Computed values

Formula  Symmetry  Theory  Total energy with respect to the Pm configuration with 56% unlike-atom pairs [meV/atom]
Zn$_2$SeTe  Pm  PET-OMat-S (machine-learned potential)  4.069